Calculated properties

formula & case & theory & nearest-neighbour distance from adsorbate Ru to surface Ru [Å] & nearest-neighbour C_ads–Ru_surf distance [Å] & nearest-neighbour O_ads–Ru_surf distance [Å] & nearest-neighbour F_ads–Ru_surf distance [Å] & longest ruthenium-carbon bond length in the adsorbate [Å] & longest carbon-oxygen bond length in the adsorbate [Å] \\
\hline
Ru(hfac)2(CO)2 adsorbed on Ru(0001) precovered with 5.0 O per nm² & 1.59 nm² cell, hfac: hexafluoroacetylacetonate & rev-vdW-DF2 & 2.93 & 1.93 & 2.07 & 2.37 & 2.12 & 1.40 \\